Relaxed structures from a DFT study of Sc on Al's site next to a vacancy of Al in AlN (P63mc)

They can include metastable forms and reference structures, such as a clean host or a free molecule. Learned potentials proposed many of the starting structures, and made any amorphous part.

A periodic cell (Al148N150Sc, charge -1, net moment 2 μB), relaxed in DD-r2SCAN (23.6% exact exchange):
299
Lattice="15.468 0 0 -7.734 13.3956 0 0 0 14.8518" pbc="T T T"
Al -0.002 1.786 0
Al 6.185 1.785 0
Al 9.278 1.786 0.001
Al 12.372 1.787 -0.001
Al 4.638 4.465 0
Al 7.732 4.465 0.003
Al 10.826 4.467 0
Al 6.184 7.143 0.002
Al 9.28 7.144 0
Al -0.003 7.155 0.006
Al -1.54 9.817 0.006
Al 1.53 9.815 -0.001
Al 7.733 9.823 -0.001
Al -6.189 12.502 0
Al 6.186 12.503 0.002
N -0.004 1.783 1.89
N 3.089 1.785 1.887
N 6.184 1.785 1.89
N 9.277 1.783 1.893
N 12.371 1.782 1.888
N -1.551 4.456 1.879
N 1.543 4.457 1.881
N 4.637 4.464 1.89
N 7.731 4.464 1.893
N 10.823 4.463 1.889
N -3.102 7.141 1.879
N -0.002 7.146 1.894
N 3.091 7.138 1.867
N 6.181 7.144 1.893
N 9.275 7.143 1.889
N -4.651 9.826 1.879
N -1.547 9.823 1.894
N 1.529 9.814 1.905
N 4.638 9.827 1.872
N 7.728 9.824 1.888
N -6.193 12.503 1.89
N -3.104 12.505 1.881
N -0.008 12.505 1.867
N 3.095 12.5 1.872
N 6.184 12.501 1.893
Al 3.08 8.93 2.427
Al 1.539 11.599 2.427
Al 1.544 0.892 2.474
Al 4.636 0.892 2.472
Al 7.729 0.886 2.476
Al 10.825 0.886 2.473
Al 13.917 0.892 2.475
Al -0.005 3.571 2.472
Al 3.089 3.57 2.472
Al 6.183 3.571 2.475
Al 9.278 3.569 2.477
Al 12.371 3.57 2.472
Al -1.553 6.247 2.467
Al 1.544 6.248 2.46
Al 4.631 6.252 2.476
Al 7.729 6.252 2.477
Al 10.825 6.251 2.475
Al -3.101 8.929 2.468
Al 6.179 8.933 2.473
Al 9.276 8.93 2.472
Al -4.644 11.607 2.472
Al -1.552 11.61 2.46
Al 4.634 11.607 2.471
Al 7.73 11.608 2.475
Al -0.009 8.926 2.601
N -1.589 6.195 4.342
N 1.552 6.22 4.341
N 3.31 8.809 4.29
N -3.164 8.924 4.342
N -1.572 11.631 4.341
N 1.549 11.859 4.29
N 1.543 0.892 4.365
N 4.633 0.898 4.361
N 7.722 0.897 4.368
N 10.831 0.898 4.363
N 13.919 0.892 4.367
N -0.006 3.561 4.363
N 3.094 3.565 4.361
N 6.185 3.572 4.365
N 9.275 3.568 4.367
N 12.361 3.558 4.36
N 4.637 6.241 4.368
N 7.726 6.25 4.367
N 10.814 6.245 4.364
N -0.163 8.837 4.434
N 6.193 8.932 4.363
N 9.261 8.927 4.36
N -4.654 11.612 4.363
N 4.647 11.614 4.369
N 7.731 11.609 4.367
Al 1.542 4.45 4.95
Al 7.731 4.464 4.95
Al 10.824 4.462 4.949
Al -3.095 7.145 4.935
Al -0.027 7.089 4.908
Al 9.275 7.144 4.949
Al -1.609 9.829 4.908
Al -3.11 12.508 4.95
Al -0.002 1.783 4.952
Al 3.09 1.785 4.951
Al 6.178 1.789 4.951
Al 9.277 1.779 4.953
Al 12.373 1.787 4.954
Al -1.561 4.444 4.951
Al 4.637 4.458 4.951
Al 3.067 7.095 4.982
Al 6.179 7.146 4.953
Al -4.667 9.823 4.951
Al 7.734 9.823 4.954
Al 4.679 9.855 4.996
Al -6.192 12.504 4.952
Al -0.057 12.505 4.982
Al 3.14 12.522 4.996
Al 6.194 12.508 4.957
N 0 1.78 6.842
N 3.091 1.786 6.841
N 6.185 1.792 6.844
N 9.28 1.792 6.846
N 12.379 1.793 6.844
N -1.563 4.429 6.841
N 1.565 4.424 6.84
N 4.644 4.462 6.844
N 7.733 4.466 6.842
N 10.825 4.465 6.842
N 0.011 6.946 6.779
N -3.092 7.146 6.833
N 6.191 7.142 6.846
N 9.278 7.143 6.842
N -4.681 9.829 6.841
N 7.741 9.825 6.844
N -1.713 9.934 6.779
N -6.193 12.507 6.842
N -3.121 12.54 6.84
N 6.194 12.507 6.847
N 3.098 7.136 6.856
N 4.71 9.834 6.86
N 1.764 9.95 6.942
N -0.006 12.512 6.856
N 3.137 12.559 6.86
Sc 0.081 8.978 7.113
Al 1.546 0.894 7.426
Al 4.634 0.907 7.431
Al 7.733 0.9 7.433
Al 10.837 0.921 7.442
Al 13.921 0.895 7.429
Al -0.001 3.567 7.422
Al 3.101 3.561 7.431
Al 6.189 3.574 7.429
Al 9.279 3.577 7.427
Al 12.368 3.568 7.432
Al -1.55 6.219 7.414
Al 1.558 6.207 7.429
Al 4.644 6.248 7.433
Al 7.736 6.249 7.427
Al 10.832 6.255 7.42
Al -3.124 8.945 7.414
Al 6.215 8.926 7.442
Al 9.273 8.928 7.432
Al 3.151 8.952 7.434
Al -4.646 11.613 7.422
Al -1.581 11.643 7.429
Al 1.593 11.65 7.434
Al 4.647 11.614 7.446
Al 7.735 11.61 7.429
N 1.547 0.894 9.319
N 4.639 0.899 9.322
N 7.732 0.906 9.323
N 10.833 0.91 9.331
N 13.922 0.896 9.321
N 0.001 3.571 9.317
N 3.098 3.569 9.322
N 6.189 3.574 9.32
N 9.281 3.577 9.319
N 12.373 3.574 9.323
N -1.55 6.245 9.309
N 1.556 6.241 9.319
N 4.649 6.245 9.323
N 7.737 6.25 9.319
N 10.828 6.252 9.314
N -3.101 8.932 9.309
N 0 8.931 9.321
N 3.136 8.915 9.342
N 6.204 8.928 9.331
N 9.281 8.929 9.323
N -4.642 11.612 9.317
N -1.552 11.624 9.319
N 4.646 11.614 9.334
N 7.736 11.61 9.321
N 1.554 11.656 9.342
Al 1.553 9.828 9.828
Al 0.001 1.788 9.901
Al 3.093 1.787 9.906
Al 6.186 1.79 9.905
Al 9.28 1.792 9.906
Al 12.379 1.793 9.91
Al -1.545 4.47 9.899
Al 1.548 4.464 9.903
Al 4.642 4.464 9.905
Al 7.735 4.467 9.903
Al 10.828 4.469 9.901
Al -3.088 7.149 9.89
Al 3.098 7.142 9.904
Al 6.191 7.142 9.906
Al 9.284 7.144 9.901
Al 0.002 7.161 9.873
Al -4.637 9.824 9.899
Al -1.532 9.818 9.873
Al 4.653 9.822 9.914
Al 7.741 9.825 9.91
Al -6.186 12.504 9.901
Al -3.095 12.505 9.903
Al 0 12.509 9.904
Al 3.098 12.515 9.914
Al 6.191 12.506 9.906
N 0 1.786 11.792
N 3.092 1.786 11.795
N 6.185 1.789 11.795
N 9.28 1.791 11.796
N 12.377 1.79 11.798
N -1.547 4.465 11.792
N 1.547 4.461 11.793
N 4.641 4.463 11.795
N 7.734 4.466 11.795
N 10.826 4.467 11.793
N -3.093 7.145 11.786
N 0 7.139 11.778
N 3.095 7.139 11.798
N 6.19 7.143 11.796
N 9.281 7.144 11.793
N -4.641 9.825 11.792
N -1.552 9.828 11.778
N 1.555 9.829 11.764
N 4.65 9.826 11.804
N 7.738 9.826 11.798
N -6.188 12.504 11.792
N -3.098 12.506 11.793
N -0.005 12.508 11.798
N 3.1 12.511 11.804
N 6.192 12.507 11.796
Al 0.005 8.934 12.34
Al 1.546 0.893 12.377
Al 4.64 0.894 12.377
Al 7.733 0.895 12.376
Al 10.827 0.898 12.379
Al 13.922 0.895 12.379
Al -0.001 3.573 12.374
Al 3.093 3.573 12.377
Al 6.187 3.573 12.379
Al 9.281 3.575 12.379
Al 12.375 3.576 12.376
Al -1.542 6.257 12.369
Al 1.54 6.253 12.369
Al 4.64 6.251 12.376
Al 7.735 6.252 12.379
Al 10.831 6.254 12.373
Al -3.087 8.934 12.369
Al 3.087 8.935 12.36
Al 6.191 8.929 12.379
Al 9.284 8.93 12.376
Al -4.641 11.61 12.374
Al -1.55 11.605 12.369
Al 1.547 11.603 12.36
Al 4.644 11.613 12.376
Al 7.735 11.611 12.379
N -0.003 8.93 14.243
N 1.544 0.893 14.267
N 4.639 0.894 14.266
N 7.732 0.897 14.264
N 10.825 0.897 14.267
N 13.92 0.893 14.269
N -0.002 3.569 14.263
N 3.093 3.572 14.266
N 6.186 3.573 14.27
N 9.279 3.573 14.27
N 12.371 3.573 14.265
N 1.54 6.249 14.261
N 4.642 6.249 14.264
N -1.547 6.252 14.263
N 7.733 6.251 14.27
N 10.825 6.251 14.263
N -3.094 8.931 14.263
N 3.087 8.932 14.262
N 6.188 8.928 14.267
N 9.279 8.929 14.265
N -4.645 11.61 14.263
N -1.553 11.606 14.261
N 1.544 11.605 14.262
N 4.643 11.612 14.263
N 7.733 11.61 14.269
Al -1.548 4.467 14.846
Al 1.543 4.465 14.846
Al -3.094 7.145 14.846
Al 3.089 7.141 14.834
Al -4.64 9.823 14.846
Al 4.638 9.825 14.837
Al -3.096 12.5 14.846
Al -0.006 12.502 14.834
Al 3.093 12.502 14.837
Al 3.092 1.786 14.85

A periodic cell (Al148N150Sc, charge -2, net moment 1 μB), relaxed in DD-r2SCAN (23.6% exact exchange):
299
Lattice="15.468 0 0 -7.734 13.3956 0 0 0 14.8518" pbc="T T T"
Al -0.001 1.787 0.002
Al 3.092 1.788 0
Al 6.186 1.786 0.002
Al 9.279 1.785 0.004
Al 12.374 1.785 0.001
Al 4.638 4.471 0.002
Al 7.732 4.467 0.004
Al 10.827 4.466 0.001
Al 6.181 7.146 0.005
Al 9.279 7.144 0.001
Al 0.002 7.159 0.006
Al -1.532 9.815 0.006
Al 1.54 9.808 0.005
Al 7.729 9.821 0.001
Al -6.189 12.501 0.001
Al 6.184 12.499 0.002
N -0.002 1.783 1.89
N 3.091 1.785 1.887
N 6.186 1.785 1.891
N 9.279 1.782 1.894
N 12.373 1.782 1.889
N -1.55 4.456 1.879
N 1.544 4.456 1.88
N 4.64 4.464 1.888
N 7.733 4.464 1.893
N 10.824 4.462 1.89
N -3.1 7.14 1.88
N -0.001 7.148 1.894
N 3.091 7.135 1.858
N 6.182 7.144 1.892
N 9.277 7.142 1.89
N -4.65 9.825 1.879
N -1.544 9.821 1.895
N 1.534 9.808 1.896
N 4.643 9.832 1.862
N 7.73 9.823 1.886
N -6.191 12.503 1.889
N -3.102 12.505 1.882
N -0.004 12.503 1.864
N 3.097 12.5 1.867
N 6.187 12.503 1.89
Al 1.546 11.584 2.425
Al 1.545 0.892 2.475
Al 4.637 0.892 2.473
Al 7.732 0.881 2.475
Al 10.826 0.879 2.474
Al 13.919 0.889 2.477
Al -0.001 3.574 2.474
Al 3.092 3.574 2.473
Al 6.182 3.573 2.478
Al 9.278 3.568 2.48
Al 12.373 3.569 2.473
Al -1.547 6.25 2.47
Al 1.554 6.255 2.464
Al 4.624 6.261 2.49
Al 7.726 6.254 2.481
Al 10.826 6.251 2.478
Al -3.097 8.929 2.469
Al 3.092 8.927 2.533
Al 6.169 8.935 2.486
Al 9.274 8.931 2.474
Al -4.643 11.606 2.473
Al -1.548 11.608 2.46
Al 4.635 11.597 2.473
Al 7.73 11.605 2.476
Al 0.007 8.931 2.612
N -1.586 6.193 4.343
N 1.56 6.222 4.339
N 3.261 8.844 4.313
N -3.17 8.924 4.342
N -1.575 11.633 4.341
N 1.544 11.864 4.285
N 1.545 0.892 4.366
N 4.634 0.897 4.363
N 7.724 0.893 4.368
N 10.832 0.893 4.364
N 13.922 0.89 4.369
N -0.001 3.561 4.365
N 3.096 3.559 4.361
N 6.189 3.563 4.367
N 9.277 3.564 4.369
N 12.363 3.555 4.361
N 4.651 6.215 4.373
N 7.732 6.246 4.368
N 10.817 6.243 4.366
N -0.186 8.837 4.444
N 6.226 8.934 4.367
N 9.269 8.928 4.361
N -4.652 11.613 4.365
N 4.656 11.611 4.364
N 7.739 11.612 4.367
Al 1.552 4.463 4.947
Al 7.731 4.464 4.949
Al 10.826 4.461 4.949
Al -3.089 7.146 4.935
Al -0.013 7.09 4.906
Al 9.276 7.145 4.948
Al 3.086 7.182 4.939
Al 6.172 7.15 4.942
Al -1.619 9.83 4.911
Al 4.624 9.797 4.947
Al 0 1.783 4.952
Al 3.09 1.786 4.951
Al 6.181 1.786 4.952
Al 9.28 1.774 4.952
Al 12.375 1.781 4.952
Al -1.557 4.443 4.951
Al 4.639 4.458 4.952
Al -4.668 9.823 4.953
Al 7.735 9.823 4.954
Al -6.192 12.505 4.953
Al -3.11 12.508 4.951
Al -0.057 12.501 4.984
Al 3.146 12.503 4.987
Al 6.191 12.495 4.955
N 0 1.779 6.843
N 3.091 1.784 6.843
N 6.184 1.792 6.845
N 9.281 1.791 6.847
N 12.379 1.791 6.843
N -1.564 4.425 6.841
N 1.567 4.42 6.839
N 4.645 4.454 6.846
N 7.735 4.464 6.843
N 10.826 4.464 6.843
N 0.012 6.936 6.777
N -3.09 7.147 6.835
N 3.1 7.132 6.848
N 6.194 7.141 6.843
N 9.281 7.143 6.843
N -4.684 9.83 6.844
N 4.705 9.832 6.846
N 7.745 9.827 6.847
N -1.727 9.942 6.781
N -6.193 12.508 6.844
N -3.123 12.543 6.842
N 6.193 12.506 6.847
N -0.012 12.518 6.858
N 3.13 12.554 6.855
Sc 0.066 8.972 7.109
N 1.723 9.95 7.108
Al 1.546 0.894 7.426
Al 4.633 0.908 7.432
Al 7.731 0.902 7.435
Al 10.837 0.915 7.438
Al 13.921 0.892 7.426
Al 0.002 3.568 7.42
Al 3.102 3.561 7.429
Al 6.189 3.575 7.428
Al 9.28 3.576 7.426
Al 12.369 3.565 7.431
Al -1.547 6.216 7.412
Al 1.568 6.21 7.414
Al 4.64 6.251 7.417
Al 7.734 6.251 7.422
Al 10.833 6.255 7.419
Al -3.128 8.946 7.416
Al 3.151 8.945 7.411
Al 6.206 8.929 7.425
Al 9.271 8.929 7.432
Al -4.647 11.613 7.423
Al -1.583 11.645 7.432
Al 4.641 11.6 7.431
Al 7.733 11.609 7.427
Al 1.583 11.667 7.46
N 1.547 0.894 9.32
N 4.638 0.9 9.325
N 7.729 0.911 9.325
N 10.835 0.914 9.329
N 13.922 0.896 9.32
N 0.001 3.569 9.316
N 3.098 3.567 9.323
N 6.191 3.574 9.32
N 9.282 3.577 9.319
N 12.373 3.574 9.323
N -1.553 6.24 9.309
N 1.555 6.239 9.313
N 4.653 6.24 9.315
N 7.739 6.249 9.317
N 10.828 6.252 9.314
N -3.107 8.932 9.312
N -0.023 8.92 9.328
N 3.152 8.904 9.339
N 6.208 8.928 9.322
N 9.282 8.929 9.324
N -4.643 11.613 9.319
N -1.554 11.626 9.324
N 4.644 11.615 9.327
N 7.737 11.611 9.321
N 1.55 11.686 9.362
Al 1.554 9.828 9.752
Al 0.001 1.788 9.9
Al 3.092 1.788 9.906
Al 6.185 1.793 9.907
Al 9.281 1.791 9.905
Al 12.379 1.793 9.908
Al -1.544 4.468 9.898
Al 1.548 4.467 9.899
Al 4.643 4.465 9.9
Al 7.735 4.468 9.902
Al 10.829 4.469 9.901
Al -3.087 7.148 9.89
Al 3.101 7.14 9.894
Al 6.189 7.144 9.896
Al 9.283 7.144 9.9
Al 0.002 7.157 9.87
Al -4.639 9.824 9.901
Al -1.536 9.817 9.876
Al 4.653 9.819 9.903
Al 7.739 9.823 9.904
Al -6.187 12.504 9.901
Al -3.096 12.506 9.905
Al -0.005 12.516 9.915
Al 3.102 12.519 9.918
Al 6.188 12.503 9.901
N 1.554 9.829 11.733
N 0.001 1.786 11.792
N 3.092 1.786 11.796
N 6.185 1.79 11.797
N 9.281 1.791 11.796
N 12.378 1.79 11.798
N -1.547 4.464 11.792
N 1.547 4.46 11.79
N 4.642 4.463 11.792
N 7.735 4.466 11.795
N 10.827 4.467 11.793
N -3.093 7.145 11.787
N 0 7.135 11.776
N 3.096 7.134 11.789
N 6.19 7.142 11.789
N 9.281 7.143 11.792
N -4.642 9.825 11.793
N -1.556 9.83 11.781
N 4.654 9.828 11.794
N 7.738 9.825 11.795
N -6.188 12.504 11.793
N -3.099 12.507 11.795
N -0.009 12.511 11.805
N 3.105 12.514 11.806
N 6.194 12.507 11.791
Al 0.014 8.937 12.325
Al 3.083 8.938 12.34
Al 1.548 11.594 12.346
Al 1.546 0.893 12.378
Al 4.64 0.894 12.378
Al 7.733 0.895 12.38
Al 10.829 0.897 12.38
Al 13.923 0.893 12.378
Al 0.001 3.574 12.374
Al 3.094 3.575 12.376
Al 6.186 3.575 12.38
Al 9.281 3.575 12.38
Al 12.376 3.576 12.377
Al -1.539 6.257 12.37
Al 1.543 6.254 12.367
Al 4.639 6.253 12.373
Al 7.733 6.253 12.378
Al 10.831 6.254 12.374
Al -3.086 8.933 12.372
Al 6.188 8.929 12.375
Al 9.282 8.93 12.376
Al -4.642 11.61 12.375
Al -1.55 11.604 12.373
Al 4.646 11.609 12.374
Al 7.734 11.61 12.377
N 0 8.93 14.233
N 3.089 8.932 14.24
N 1.545 0.893 14.267
N 4.639 0.894 14.267
N 7.733 0.898 14.267
N 10.826 0.898 14.268
N 13.921 0.893 14.268
N -0.001 3.569 14.262
N 3.094 3.572 14.264
N 6.187 3.573 14.27
N 9.279 3.573 14.27
N 12.372 3.572 14.266
N 1.541 6.25 14.257
N 4.643 6.25 14.259
N -1.546 6.252 14.263
N 7.733 6.251 14.268
N 10.826 6.251 14.264
N -3.093 8.931 14.264
N 6.189 8.927 14.261
N 9.279 8.929 14.264
N -4.644 11.611 14.263
N -1.553 11.606 14.263
N 1.546 11.601 14.253
N 4.646 11.612 14.257
N 7.734 11.61 14.266
Al -1.545 4.468 14.847
Al 1.545 4.47 14.847
Al -3.092 7.145 14.848
Al 3.09 7.15 14.84
Al -4.64 9.822 14.847
Al 4.631 9.82 14.842
Al -3.095 12.5 14.848
Al 0 12.497 14.832
Al 3.093 12.496 14.834

A periodic cell (Al148N150Sc, charge -3), relaxed in DD-r2SCAN (23.6% exact exchange):
299
Lattice="15.468 0 0 -7.734 13.3956 0 0 0 14.8518" pbc="T T T"
Al -0.004 1.786 0.002
Al 3.093 1.787 0
Al 6.19 1.783 0.004
Al 9.279 1.78 0.008
Al 12.369 1.782 0.003
Al 4.638 4.471 0.004
Al 7.732 4.465 0.006
Al 10.826 4.465 0.003
Al 6.18 7.147 0.008
Al 9.279 7.145 0.003
Al 0.004 7.168 0.008
Al -1.526 9.816 0.008
Al 1.54 9.82 0.013
Al 7.727 9.822 0.003
Al -6.19 12.5 0.002
Al 6.179 12.499 0.003
N -0.003 1.784 1.89
N 3.089 1.785 1.887
N 6.185 1.786 1.888
N 9.278 1.783 1.894
N 12.372 1.783 1.886
N -1.55 4.457 1.879
N 1.543 4.455 1.88
N 4.638 4.464 1.888
N 7.732 4.465 1.894
N 10.823 4.464 1.891
N -3.101 7.141 1.881
N 3.09 7.136 1.856
N 6.182 7.145 1.894
N 9.276 7.143 1.891
N -0.001 7.152 1.899
N -4.65 9.826 1.879
N -1.542 9.82 1.899
N 1.534 9.817 1.897
N 4.641 9.831 1.861
N 7.729 9.824 1.886
N -6.192 12.502 1.89
N -3.105 12.506 1.88
N -0.01 12.505 1.856
N 3.1 12.5 1.861
N 6.188 12.504 1.889
Al 1.544 0.892 2.476
Al 4.64 0.892 2.474
Al 7.734 0.872 2.49
Al 10.822 0.87 2.488
Al 13.914 0.888 2.478
Al -0.002 3.573 2.475
Al 3.091 3.574 2.474
Al 6.182 3.57 2.48
Al 9.278 3.564 2.483
Al 12.372 3.566 2.475
Al -1.546 6.252 2.469
Al 1.554 6.257 2.462
Al 4.621 6.263 2.49
Al 7.725 6.254 2.483
Al 10.826 6.251 2.48
Al -3.094 8.932 2.469
Al 3.081 8.936 2.541
Al 6.163 8.938 2.488
Al 9.274 8.933 2.475
Al -4.641 11.608 2.475
Al -1.539 11.614 2.462
Al 1.545 11.597 2.541
Al 4.624 11.601 2.475
Al 7.726 11.607 2.478
Al 0.021 8.943 2.629
N -1.589 6.188 4.341
N 1.56 6.214 4.338
N 3.271 8.821 4.317
N -3.17 8.927 4.341
N -1.573 11.641 4.338
N 1.54 11.819 4.317
N 1.544 0.892 4.366
N 4.627 0.902 4.362
N 7.702 0.927 4.372
N 10.851 0.924 4.368
N 13.926 0.893 4.368
N -0.001 3.56 4.366
N 3.094 3.558 4.362
N 6.184 3.571 4.368
N 9.277 3.572 4.37
N 12.367 3.563 4.362
N 4.653 6.208 4.372
N 7.731 6.249 4.37
N 10.818 6.247 4.368
N 6.225 8.936 4.368
N 9.268 8.93 4.362
N -4.652 11.616 4.366
N 4.65 11.616 4.361
N 7.736 11.615 4.368
N -0.194 8.819 4.466
Al 9.278 1.766 4.942
Al 1.552 4.459 4.948
Al 7.729 4.463 4.948
Al 10.826 4.461 4.948
Al -3.086 7.15 4.934
Al -0.016 7.075 4.904
Al 9.275 7.147 4.948
Al 3.09 7.169 4.939
Al 6.168 7.154 4.942
Al -1.616 9.845 4.904
Al 4.611 9.808 4.939
Al -3.098 12.512 4.948
Al 0.019 12.489 4.939
Al 3.064 12.487 4.939
Al -0.002 1.781 4.953
Al 3.089 1.784 4.952
Al 6.178 1.79 4.953
Al 12.375 1.784 4.952
Al -1.558 4.442 4.952
Al 4.638 4.456 4.953
Al -4.667 9.827 4.952
Al 7.732 9.826 4.952
Al -6.193 12.505 4.953
Al 6.174 12.496 4.951
N 0 1.778 6.845
N 3.088 1.784 6.844
N 6.177 1.797 6.848
N 9.28 1.794 6.844
N 12.383 1.794 6.846
N -1.564 4.425 6.843
N 1.566 4.417 6.841
N 4.644 4.452 6.848
N 7.733 4.466 6.844
N 10.827 4.466 6.843
N 0.014 6.926 6.776
N -3.089 7.148 6.835
N 3.102 7.121 6.848
N 6.193 7.141 6.844
N 9.28 7.144 6.843
N -4.685 9.83 6.843
N 4.702 9.831 6.84
N 7.745 9.828 6.846
N -1.73 9.946 6.776
N -6.195 12.508 6.845
N -3.127 12.545 6.841
N -0.017 12.523 6.848
N 6.192 12.506 6.847
N 3.13 12.554 6.84
Sc 0.062 8.967 7.067
N 1.719 9.924 7.321
Al 1.545 0.893 7.426
Al 4.633 0.908 7.431
Al 7.728 0.899 7.42
Al 10.837 0.908 7.422
Al 13.918 0.89 7.425
Al 0.001 3.567 7.421
Al 3.102 3.559 7.431
Al 6.189 3.574 7.429
Al 9.279 3.573 7.422
Al 12.368 3.564 7.431
Al -1.547 6.215 7.415
Al 1.569 6.207 7.419
Al 4.642 6.245 7.421
Al 7.733 6.251 7.422
Al 10.834 6.256 7.418
Al -3.126 8.95 7.415
Al 3.175 8.923 7.43
Al 6.204 8.932 7.422
Al 9.27 8.93 7.431
Al -4.646 11.614 7.421
Al 4.63 11.604 7.417
Al 7.729 11.61 7.424
Al -1.575 11.652 7.419
Al 1.58 11.685 7.43
N 1.546 0.894 9.321
N 4.636 0.901 9.325
N 7.724 0.919 9.318
N 10.838 0.919 9.32
N 13.923 0.896 9.32
N 0 3.568 9.318
N 3.097 3.566 9.325
N 6.191 3.575 9.322
N 9.282 3.579 9.317
N 12.373 3.575 9.324
N -1.556 6.235 9.31
N 1.556 6.236 9.316
N 4.657 6.231 9.318
N 7.74 6.25 9.317
N 10.828 6.253 9.314
N -3.113 8.932 9.31
N -0.05 8.903 9.309
N 6.214 8.927 9.32
N 9.282 8.929 9.324
N -4.645 11.613 9.318
N -1.556 11.627 9.316
N 4.644 11.612 9.32
N 7.736 11.611 9.32
N 3.188 8.876 9.351
N 1.546 11.719 9.351
Al 1.558 9.831 9.59
Al -0.001 1.786 9.901
Al 3.092 1.786 9.907
Al 6.185 1.792 9.903
Al 9.281 1.789 9.896
Al 12.377 1.793 9.904
Al -1.546 4.467 9.9
Al 1.547 4.465 9.901
Al 4.644 4.462 9.903
Al 7.736 4.467 9.901
Al 10.828 4.469 9.899
Al -3.086 7.15 9.89
Al 3.106 7.13 9.905
Al 6.189 7.144 9.896
Al 9.283 7.144 9.899
Al -0.001 7.158 9.869
Al -4.639 9.825 9.9
Al -1.536 9.817 9.869
Al 4.659 9.82 9.907
Al 7.74 9.824 9.904
Al -6.188 12.503 9.901
Al -3.094 12.504 9.901
Al -0.007 12.521 9.905
Al 3.099 12.522 9.907
Al 6.184 12.502 9.896
N 1.554 9.828 11.693
N 0 1.785 11.792
N 3.091 1.785 11.797
N 6.184 1.791 11.795
N 9.28 1.791 11.79
N 12.377 1.791 11.795
N -1.547 4.465 11.794
N 1.546 4.458 11.793
N 4.642 4.461 11.795
N 7.735 4.466 11.794
N 10.826 4.467 11.792
N -3.093 7.145 11.787
N 0 7.133 11.775
N 3.096 7.128 11.796
N 6.191 7.143 11.79
N 9.281 7.143 11.792
N -4.642 9.825 11.794
N -1.557 9.83 11.775
N 4.658 9.83 11.796
N 7.739 9.825 11.795
N -6.189 12.504 11.792
N -3.101 12.507 11.793
N -0.014 12.514 11.796
N 3.107 12.516 11.796
N 6.193 12.507 11.788
Al 0.026 8.946 12.307
Al 3.07 8.946 12.321
Al 1.547 11.583 12.321
Al 1.545 0.893 12.378
Al 4.641 0.893 12.377
Al 7.734 0.892 12.377
Al 10.826 0.893 12.378
Al 13.92 0.892 12.377
Al 0 3.573 12.375
Al 3.093 3.574 12.377
Al 6.187 3.573 12.381
Al 9.281 3.571 12.379
Al 12.375 3.575 12.377
Al -1.537 6.26 12.371
Al 1.541 6.255 12.37
Al 4.639 6.253 12.377
Al 7.732 6.253 12.379
Al 10.831 6.254 12.374
Al -3.082 8.936 12.371
Al 6.186 8.93 12.378
Al 9.282 8.931 12.377
Al -4.641 11.61 12.375
Al -1.547 11.604 12.37
Al 4.641 11.611 12.372
Al 7.732 11.61 12.377
N 0.003 8.933 14.225
N 3.085 8.935 14.23
N 1.546 11.602 14.23
N 1.544 0.892 14.267
N 4.639 0.894 14.265
N 7.733 0.898 14.261
N 10.824 0.897 14.262
N 13.92 0.893 14.266
N -0.002 3.569 14.262
N 3.093 3.572 14.265
N 6.187 3.573 14.269
N 9.279 3.572 14.269
N 12.372 3.573 14.265
N 1.539 6.249 14.259
N 4.643 6.25 14.261
N -1.546 6.254 14.265
N 7.732 6.251 14.269
N 10.825 6.251 14.264
N -3.092 8.932 14.265
N 6.188 8.927 14.262
N 9.279 8.929 14.265
N -4.645 11.611 14.262
N -1.553 11.605 14.259
N 4.644 11.613 14.253
N 7.732 11.61 14.266
Al -1.546 4.468 14.848
Al 1.544 4.471 14.848
Al -3.091 7.147 14.849
Al 3.088 7.158 14.838
Al -4.638 9.824 14.848
Al 4.625 9.822 14.841
Al -3.091 12.499 14.848
Al 0.008 12.492 14.838
Al 3.083 12.491 14.841
